Computed values

Hf–S bond cleavage on electron attachment to gas-phase HfS giving S⁻ and neutral Hf by ωB97M-V//ωB97X-D3(BJ) (remark: not checked against measurements; includes a large, rough spin-orbit shift; an atom's spin-orbit lowering may be too small) → thermodynamic threshold (T = 0 K) 3.75 eV